crystal	space group	system	theory	remark	result
iron trigallide (FeGa3)	P42/mnm, no. 136	(100)-oriented surface, 12.4 Å thin film	PET-OMat-S (machine-learned potential)	-	specific surface energy 1.5 J/m^2
FeNi	R-3m	neutral O interstitial, 32-atom cell	PBEsol	-	max. displacement of host atoms 0.130 Å
TaNb3V2C6 (tantalum niobium vanadium carbide)	C2/m, no. 12	-	LDA	-	DOS near EF (about ±0.4 eV) 0.425 states/eV per atom
MnZnS2 (manganese zinc sulfide)	Cm, no. 8	neutral vacant Zn site, 32-atom simulation cell	PBE	-	calculated largest gap near EF 0.974 eV; calculated HOMO-LUMO energy gap ΔEHL 0.000 eV
CoCu4	C2/m	(100) surface, 11.0 Å film	PBEsol	-	calculated energy gap 0.0 eV
Al6As4BiSb	C222, no. 21	-	PBE+D3(BJ)	-	hole effective mass (harmonic mean over directions) 0.177 m_e
MoCrSiGe(001) surface	P21, no. 4	4.8 Å thin film	PBE	doubtful	DOS near EF (about ±0.2 eV) 0.753 states/eV per atom
VWCN	R3m	(11-20) surface, 4.5 Å film	PBE	-	WF 4.6 eV
Ta2Nb2AsP3	C2, no. 5	-	PBE	-	calculated HOMO-LUMO energy gap ΔEHL 0.000 eV
Sr3CrN3 (strontium chromium nitride)	P63/m, no. 176	-	PBE	-	enthalpy of formation -0.8 eV per atom
In2Ga2PAs2Sb	Pmm2	-	PBEsol	-	calculated energy gap 0.0 eV
Sc2Ge4TaNbO16	C2, no. 5	-	PBEsol	-	mean Nb–neighbor distance (8 nearest neighbors) 2.111 Å; mean Ta–neighbor distance (8 nearest neighbors) 2.109 Å